SrFe2As2 (I4/mmm), (100) surface, 6.0 Å film by PBE -> mean distance to the nearest neighbour 2.514 Å, distance between the film's outermost nuclei 4.400 Å, shortest distance between two atoms 2.301 Å
BiInAg (Imm2), (1 0 0) face, 6.4 Å slab by PET-OMat-S (machine-learned potential) -> surface energy 0.2 J/m²
CuTa (P-6m2), (11-20) face, 7.0 Å slab by PBE -> density of states within about 0.2 eV of the Fermi level 1.045 states/eV per atom
CoSO (P3m1) by rev-vdW-DF2 -> volume 12 Å³ per atom
Bi2Te2S (R-3m), two-dimensional structure, 2 layers thick by PBE+D3(BJ) (remark: without LO-TO splitting) -> highest zone-center phonon 228 cm⁻¹
NiFe3Si2 (Amm2) by PBEsol -> magnetic moment 0.8 μB per atom
BiScLi2S4 (C2/m), (0 1 0) face, 9.4 Å slab by LDA -> calculated smallest direct gap 1.251 eV
ZrC, (001) film, about 9 Å thick by LDA -> work function 4.3 eV
C49 TiSi2 (Cmcm), (001) surface, 5.3 Å film by revPBE (remark: doubtful: it includes the strain energy of another functional's geometry) -> surface energy 1.5 J/m²
MgIn2Se4 (R-3m), sheet, 1 layer by PBE+D3(BJ) -> ionization energy 5.3 eV
ordered Sn0.5Si0.5O2 (Cmmm) by PBE0@PBE -> calculated smallest direct gap 4.402 eV
ordered Sn0.2Ge0.8C (F222) by mBJ -> calculated band gap 2.2 eV